Computed values

| Compound | Space group | Case | Method | Work function [eV] |
|---|---|---|---|---|
| ThTiN2 | Pnma | (011) surface | r2SCAN meta-GGA | 2.46 |